{"formula": "KCuBi2O6", "sg": "R32, #155", "xc": "GGA-PBE", "remark": "doubtful: the cell and its end members may not have kept one structure", "ΔE_mix vs. R-3c CuBiO3 and R-3c KBiO3 [meV atom⁻¹]": 75.94}